Computed values

[Ce(NO₃)(H₂O)₈]³⁺(aq) (tricapped trigonal prismatic, singlet, ligand bound by 1 O; ligand, in any protonation state: nitrate) was studied in B3LYP-D4/C-PCM with 12 explicit outer waters, where its mean cerium–ligand oxygen bond length equals 2.449 Å, its average Ce–Ow bond distance equals 2.457 Å, its number of solute–outer water hydrogen bonds with the solute as donor equals 14 and its number of H-bonds accepted from outer-shell waters equals 3.